Calculated properties

At the HSE06 hybrid DFT level, a Mg-on-Ag substitution in Y5Rh2Ag (Fmmm) (1 in 4) shows a density of states within about 0.4 eV of the Fermi level of 0.720 states/eV per atom.

At the DFT (PBEsol) level, the (11-20) BaZrPd2Sb2 surface (P-3m1) (6.8 Å film) shows a density of states within about 0.2 eV of the Fermi level of 0.664 states/eV per atom.

According to HSE06 hybrid DFT, a neutral Ge-site vacancy (site 2 of 3) in scandium digermanide (ScGe2) (C2/c) (48-atom cell, Ge-rich) (remark: doubtful: it includes the strain energy of another functional's geometry) has a formation energy of 1.38 eV.

According to MS2, Hf2Ti2Al3 (Cmmm) has a density of states within about 0.4 eV of the Fermi level of 0.590 states/eV per atom.